At the r2SCAN level, Ti2Ta4CN5 (space group P3m1) shows a net moment of 0.14 μB per atom.
At the r2SCAN+rVV10 level, InTi₂AlSb₄ (space group #160) shows a net moment of 0.27 μB per atom.
According to PBEsol+U+SOC, Cs₂PuCl₆ (space group #164) (+2.4% (112̄0) biaxial strain) has a net moment of 0.41 μB per atom.
According to r2SCAN+D3(BJ), V₃ZrS₅Te₃ (space group #156) (using the Hf₃ZrS₅Te₃ cell parameters) has a net moment of 0.29 μB per atom.
At the optB86b-vdW+SOC level, Zr₂CrN (space group #166) shows a net moment of 0.81 μB per atom.
According to LDA, SrLaFe₂O₆ (space group #225) has a net moment of 0.63 μB per atom.
According to PBEsol+SOC, La₂Co₂PbSi (space group #99) has a net moment of 0.29 μB per atom.
According to LDA, CaMn₂Si₂N (space group #139) (remark: not the ground state) has a net moment of 0.36 μB per atom.